First-principles data

| formula | space group | system | theory | remark | result |
|---|---|---|---|---|---|
| LiPrSi2O6 | No. 15 | - | r2SCAN | - | incompressibility 89 GPa |
| LiZr2N3 | No. 164 | - | r2SCAN | - | D_calc 5.39 g/cm³; atomization energy per atom 6.21 eV/atom |
| Heusler Co2FeGe | Fm-3m | double counting: fixed, kelvin: 600 | r²SCAN+DMFT at 600 K with a fixed double counting | - | percentage of magnetic-ion-derived states at the poorer edge of the DMFT gap E_g, reported as 0 if E_g is zero or set by a wide band 0.00 % |
| PdCuAu3 | C2/m | - | r2SCAN | - | formation enthalpy -0.07 eV/atom |
| MgZn2Be3Te6 | No. 5 | - | r²SCAN+rVV10 | - | net magnetization 0.00 μ_B/atom |
| Mn3Si5 | No. 118 | - | r2SCAN | - | net magnetization 0.12 μ_B/atom |
| RhVO4 | No. 109 | - | r2SCAN | - | computed minimum direct energy gap 0.40 eV |
| AlB3O6 | P21/c | - | r²SCAN+rVV10 | - | computed band gap 6.02 eV |
| ReAs | P213 | elements: metals | r2SCAN | - | ΔE for the lowest-energy site swap of two unlike atoms 2.40 eV |
| Na2CdTe2 | No. 72 | neutral Cd monovacancy, cadmium chemical potential at its upper limit | r²SCAN+rVV10 | - | defect formation enthalpy ΔH_f 2.01 eV |
| KSc4Zr4Nb2C9F2 | R-3m | - | r²SCAN+rVV10 | - | modulus of elasticity in tension 265 GPa |
| Mg2Zn5O7 | No. 139 | - | HSE06 | - | formation enthalpy -1.81 eV/atom |
| TiTaS4 | No. 9 | - | r2SCAN | - | formation enthalpy -1.32 eV/atom |
| MgGe30TcTe32 | Cm | - | r²SCAN+rVV10 | - | volume 26.9 Å3/atom |
| Ti5Ga2 | P21/m | (31-1) surface | PBEsol | - | surface energy γ 2.09 J/m² |
| ZnNiTcO4 | No. 20 | - | r²SCAN+U | the magnetic order is undecided | net magnetization 0.00 μ_B/atom |
| Ba3SrC6 | No. 4 | - | HSE06 | - | computed minimum direct energy gap 1.44 eV; computed electronic band gap E_g with SOC included 1.41 eV |
| Sr2Ir2Zn | No. 164 | - | r²SCAN+rVV10 | - | volume 30.0 Å3/atom |
| Cs3Zn3BiP2 | No. 63 | (100) surface | r2SCAN | - | surface energy γ 0.30 J/m² |
| VAs2 | No. 140 | (101) surface | r2SCAN | - | workfunction 4.69 eV |
| Ni2MoO6 | P-31m | - | r²SCAN+U | - | formation enthalpy -1.32 eV/atom |
| K2BeSiS4 | C2/c | - | r2SCAN | - | D_calc 2.24 g/cm³; energy above the lowest-energy combination of other phases 26 meV/atom; atomization energy per atom 4.01 eV/atom |
| Ni4GaSi7 | P-43m | - | r2SCAN | - | D_calc 5.27 g/cm³; energy above the lowest-energy combination of other phases -11 meV/atom; atomization energy per atom 4.89 eV/atom; total DOS at the Fermi energy 0.21 per eV per atom |
| La2GeSi | No. 11 | (001) surface | r2SCAN | on (001), next to La and Si | dissociation barrier of adsorbed N2 (r2SCAN) 0.32 eV; transition-state (TS) energy for N2 splitting at the r2SCAN level -0.72 eV; dissociative chemisorption energy of N2 with fragments on neighbouring sites at the r²SCAN level -2.85 eV |